crystal & symmetry & case & method & effective mass of electrons [m_e] \\
\hline
LaYAl2O6 (lanthanum yttrium aluminum oxide) & I-42m & -3% [001] uniaxial strain & r2SCAN & 0.63 \\
Sc5InN6 (scandium indium nitride) & C2/m & - & SCAN & 0.36 \\